DFT results

DFT (r2SCAN) run on InGaZnO₄ quenched into the amorphous state at 3 K ps⁻¹, O atom (neighbours Ga at 1.84 Å (which has 3 O), Ga at 1.85 Å (5 O), In at 2.24 Å (6 O); 3.25 Å from the defect) at an O vacancy holding one H (charge -1; as H on metal; the missing O was bonded to 2 Ga and 2 Zn; nearest metals Ga at 1.6 Å, Zn at 1.7 Å, Zn at 2.0 Å, Ga at 2.5 Å and Zn at 3.4 Å) (remark: not checked against measurements; a learned potential made the glass; it may ionize in a larger cell; metals trap two of the electrons, and in HSE06 such forms are almost never as stable as charge +1; without the cell's charged background, about 0.2 eV higher per unit of positive charge; with the core hole its sign may differ) finished: initial-state O 1s binding energy relative to the average for oxygen in the defect-free film = -0.69 eV, change in the atom's initial-state O 1s binding energy on introducing the defect = -0.36 eV
ωB97M-V//r2SCAN+rVV10 run on ScF3(100) at its fivefold site, ligand transfer F* + TiCl4 → Cl* + TiFCl3, which hands Cl to a top Sc atom (originally bonded to 5 F; already with 2 Cl in place of as many F), 1.62 nm² cell (remark: not checked against measurements; other bonds change too) finished: overall reaction energy, separated reactants to separated products = -0.33 eV, energy change from the separated reactants to the products as adsorbed, desorption not included = -0.91 eV, desorption energy (E_des) of the gas-phase product = 0.58 eV
harmonic transition-state theory on rev-vdW-DF2 run on the reaction Rh(acac)* → Rh(CH3C(O)CHC(CH2)O)* + H* on Rh(100), acac: acetylacetonate (remark: this method missed its lab check on barriers) finished: log10 of the forward rate coefficient in s⁻¹ at 200 °C = 10.7, log10 of the forward rate coefficient in s⁻¹ at 300 °C = 11.1, log10 of the forward rate coefficient in s⁻¹ at 400 °C = 11.4, log10 of the site-normalized backward rate constant in s⁻¹ at unit coverages, 300 °C = 6.8
TASK on r2SCAN geometries run on cubic BN (F-43m) with Ge on 1.56% of the B sites (1.3×10²¹ cm⁻³), periodic array of neutral dopants, at the undoped r2SCAN lattice, no spin-orbit coupling (remark: not checked against measurements) finished: E_F − E_C = 0.502 eV
DFT (r2SCAN) run on zincblende gallium arsenide, tin-beryllium pair (Sn_Ga–Be_Ga), charge 0, atom: Be with 4 As at 2.29 to 2.30 Å, part of the defect finished: ground-state Bader charge of Be = 1.54 e
RPBE//rev-vdW-DF2 run on reaction ScCp2Cl* → ScCp2* + Cl* on Al/Sc-terminated Al3Sc(111) precovered with 10.3 Sc per nm², simulation cell of 2.03 nm² in the surface plane (remark: the program warned about an electronic state; an adsorbed state may be short-lived; it may split as it lands) finished: energy barrier for the surface reaction from the adsorbed initial state = 0.12 eV
RPBE on rescaled r2SCAN geometries run on TaN (P-6m2), free-standing 1.3 nm thick (0001) film, 9 atomic layers, both faces Ta-terminated, with 6.7 F atoms/nm² adsorbed in an ordered layer on the top face, 300 K, current along [11-20] (remark: not checked against measurements; a slightly lower magnetic state may exist) finished: ballistic conductance per unit width for a Fermi level shift of -0.2 eV = 6.84 G₀/nm, ballistic conductance per unit width for a Fermi level shift of -0.1 eV = 6.01 G₀/nm, ballistic conductance per unit width for a Fermi level shift of +0.1 eV = 4.46 G₀/nm, ballistic conductance per unit width for a Fermi level shift of +0.2 eV = 3.56 G₀/nm
hybrid DFT (HSE06) run on tetragonal hafnium silicate (No. 141), copper on the hafnium site (Cu_Hf), charge +1, spin 2, about C1 symmetry, nucleus: Cu with 5 O at 1.93 to 2.06 Å, part of the defect and with the most spin (remark: a lower, rearranged state exists) finished: atomic spin population (Voronoi partitioning) = 1.072 electrons, s-orbital spin population in the atom's PAW sphere = -0.007 electrons, PAW-sphere p spin population of the atom = -0.003 electrons, atomic d spin population ρ_d (PAW sphere) = 1.079 electrons